DFT results

With LAK, we obtain for orthorhombic Al5 As4 Ga1 Sb2 [Pmm2] (remark: doubtful: it includes the strain energy of another functional's geometry) an E_mix (ref. GaAl5As6 and GaAl5Sb6, both Pmm2) of 24.07 meV atom⁻¹.